| Crystal | Space group | Functional | Remark | ΔH_f [eV atom⁻¹] |
|---|---|---|---|---|
| Zr3MoW2Si3 | Amm2 | optB86b-vdW | - | -0.57 |
| AgRb2Sb | Cmcm, No. 63 | r2SCAN+D4 | doubtful: it includes the strain energy of another functional's geometry | -0.45 |
| Ga2InAs3 | Cmc21, No. 36 | GGA-PBEsol | - | -0.25 |
| Ga2Ni2YC | P4/mmm, No. 123 | r2SCAN+rVV10 | doubtful: it includes the strain energy of another functional's geometry | -0.36 |
| Bi5SbO8S | P1, No. 1 | GGA-PBEsol | - | -1.14 |
| LiCaAs | P-6m2 | WC | - | -0.93 |
| MoCr2Li3O6 | C2/m, No. 12 | optB86b-vdW | doubtful: it includes the strain energy of another functional's geometry | -2.13 |
| InZr4O2S | P-6m2, No. 187 | mBEEF | doubtful: it includes the strain energy of another functional's geometry | -1.71 |
| ordered Sn0.375Ge0.25Si0.375 | P3m1, No. 156 | HSE06 hybrid DFT | - | 0.19 |
| YCu3B2 | P6/mmm | r2SCAN-L | - | 0.05 |
| Mo2VTi2 | R-3m, No. 166 | HSE06 hybrid DFT | - | -0.04 |
| Cu8Ge | I4/mmm, No. 139 | GGA-PBEsol | - | -0.02 |